DFT results

PBEsol run on N2 Sc1 Zr1 in P4/mmm, No. 123, (110) surface plane, 4.5 Å thick layer finished: density of states within about 0.2 eV of the Fermi level = 0.308 states/eV per atom
r2SCAN run on Co1 Ga3 Ti2 in P6_3/mmc, No. 194, (10-10) surface plane, 8.7 Å thick layer finished: density of states within about 0.2 eV of the Fermi level = 0.545 states/eV per atom, spin polarisation near the Fermi level = 3.25 %, largest spin moment on one atom = 1.053 μB
WC run on Sr3Ga4 in Immm, (100) surface, 10.7 Å film finished: density of states within about 0.2 eV of the Fermi level = 0.748 states/eV per atom
HSE12s run on ZrPdSn in Pnma, (010) surface, 9.0 Å film finished: density of states within about 0.2 eV of the Fermi level = 0.622 states/eV per atom